DFT (r2SCAN) gives Al segregated at the Σ5 (210)[001] symmetric tilt grain boundary in bcc W (solute on the most highly compressed W site, 0.90 nm² of boundary per solute atom) (remark: this method missed its lab check) an energy change on moving the solute from a substitutional site in bulk W to the segregation site of -0.41 eV.